DFT results

Task: estimate the HSE06 result for Ge in place of Ga at the interface of TiN(111) on GaN(10-10) (3.03×10¹⁴ per cm²) (remark: a nearly equal site gives another shift; the reference site may not be converged; a lone dopant may differ; an idealized interface; the same calculation in r2SCAN failed its lab check on Si and Ge).
Answer: energy to transfer the dopant from the GaN interior to the interface -1.91 eV

Q: What does r2SCAN give for crystalline Mo3NbN4 in contact with a-ZrO2, interfacial oxygen 2 nm⁻² (remark: a learned potential made the glass; this method failed its lab check)?
A: The EWF is 4.173 eV.

Q: What does r2SCAN give for Ta5Si3 on Si(001), with segregated Ge?
A: The interfacial energy is 1.62 J m-2.

Q: What does r²SCAN with hybrid band edges give for amorphous Si0.8Al0.2O0.76N0.76 on GaN (remark: a learned potential made the glass)?
A: The band offset VBM(GaN) − VBM(Si0.8Al0.2O0.76N0.76) is 0.177 eV.

Task: estimate the r²SCAN+rVV10 result for hexagonal La(0001)/trigonal HfS2(0001) (remark: this method failed a lab check: work of separation).
Answer: W_sep 2.31 J m-2

Task: estimate the r²SCAN+rVV10 result for Pt(001) bonded to rutile-type ZnF2(110) (remark: this method failed a lab check: a work of adhesion's change between two substrates).
Answer: W_sep 0.69 J m-2, work of adhesion (capped at twice the metal surface energy) 0.69 J m-2 and contact angle θ 137 deg

Task: estimate the a dielectric-dependent hybrid with spin–orbit coupling result for the interface of β-Al1.25In0.5Ga0.25O3 with β-(Al0.375Ga0.625)2O3, strained to β-Ga2O3 (−201).
Answer: band offset CBM(β-(Al0.375Ga0.625)2O3) − CBM(β-Al1.25In0.5Ga0.25O3) -0.041 eV, theoretical E_g(β-Al1.25In0.5Ga0.25O3) 5.586 eV and theoretical E_g(β-(Al0.375Ga0.625)2O3) 5.731 eV

Q: What does HSE06 with spin–orbit coupling give for Zn0.4375Mg0.5625Se/CdS on InP(001)?
A: The band offset CBM(CdS) − CBM(Zn0.4375Mg0.5625Se) is -0.920 eV, the band offset VBM(Zn0.4375Mg0.5625Se) − VBM(CdS) is 0.169 eV, the theoretical E_g(Zn0.4375Mg0.5625Se) is 2.843 eV and the theoretical E_g(CdS) is 2.092 eV.

Q: What does r²SCAN+rVV10 with HSE06 band edges give for hexagonal CuScO2(10-10) with a face-centered cubic Au(100) overlayer (remark: this method failed a lab check: a barrier's change between two metals on one substrate)?
A: The Schottky barrier height for electrons is 2.35 eV and the Schottky barrier height for holes is 1.31 eV.

Task: estimate the r2SCAN result for Ni3Sc in contact with a-ZrO2 (remark: a learned potential made the glass; this method failed a lab check: effective work function on HfO₂).
Answer: EWF 3.953 eV

Q: What does r²SCAN+rVV10 with HSE06 band edges give for cubic ZnFe2O4(110)/orthorhombic Ag2SO4(011)?
A: The band offset VBM(ZnFe2O4) − VBM(Ag2SO4) is 0.38 eV and the band offset CBM(ZnFe2O4) − CBM(Ag2SO4) is 0.10 eV.

Task: estimate the r2SCAN result for InAlAs2(001) contacted by ScIr.
Answer: interfacial energy 0.51 J m-2